DFT results

regular C-C bond with added H near the interface of SiO2 on the polar faces of 4H-SiC (model 4), Si-face (0001) 4H-SiC under study at interface 1 with SiO₂, defect depth 1.1 Å in the 4H-SiC by r²SCAN (remark: one site in one model; the passivant doesn't stay bonded at the defect; the defect moves or rebonds away from this site; not checked against measurements) -> binding energy (positive if bound) relative to interstitial H 7.2 Å into the 4H-SiC (Fermi level at mid-gap of 4H-SiC) 1.65 eV